First-principles data

Ta2TiSi6 [C222], -3% uniaxial strain along [010] / GGA-PBEsol / DOS near E_F (about ±0.2 eV): 0.227 states/eV per atom / energy relative to the unstrained structure: 15.96 meV atom⁻¹ / stress along the uniaxial loading direction (positive for tension): -12.34 GPa
NiCuAl2 [P-6m2] / RPBE / DOS near E_F (about ±0.2 eV): 0.394 states/eV per atom
In₂AsN [P4̄m2, no. 115], (001)-plane biaxial strain: -1% / GGA-PBEsol (remark: doubtful) / DOS near E_F (about ±0.2 eV): 0.180 states/eV per atom
vanadium tin selenide VSnSe₄ [P3̄m1, no. 164] / LDA / DOS near E_F (about ±0.2 eV): 0.457 states/eV per atom / spin polarization near the Fermi level: 63.11 % / largest local spin magnetic moment μ_spin: 1.174 Bohr magnetons
lead ruthenium niobium oxide Pb₂RuNbO₆ [P4/mmm, no. 123] / r²SCAN / DOS near E_F (about ±0.2 eV): 0.223 states/eV per atom / spin polarization near the Fermi level: -82.40 % / largest local spin magnetic moment μ_spin: 0.871 Bohr magnetons
CsCl-type ruthenium monosilicide [Pm3̄m, no. 221] / GGA-PBE / DOS near E_F (about ±0.2 eV): 0.123 states/eV per atom
Y (yttrium) [R3̄m, no. 166], P = 6 GPa / AM05+SOC / DOS near E_F (about ±0.2 eV): 1.250 states/eV per atom
ordered PbGe₀.₂₅Sn₀.₇₅ [P2, no. 3] / GGA-PBEsol / DOS near E_F (about ±0.2 eV): 0.199 states/eV per atom
lanthanum cobalt zirconium oxide La₂CoZrO₆ [P4/mmm, no. 123] / GGA-PBEsol / DOS near E_F (about ±0.2 eV): 0.177 states/eV per atom
tantalum tin sulfide TaSnS₂ [P6₃/mmc, no. 194] / GGA-PBEsol / DOS near E_F (about ±0.2 eV): 0.314 states/eV per atom
CeNi2Ge2 [I4/mmm] / LDA (VWN) (remark: doubtful) / DOS near E_F (about ±0.2 eV): 1.385 states/eV per atom
Nb₂CSi [R3̄m, no. 166], at the lattice parameters of Mo₂CSi / r²SCAN / DOS near E_F (about ±0.2 eV): 0.652 states/eV per atom / mean Fermi velocity ⟨v_F⟩: 5.159 10⁵ m/s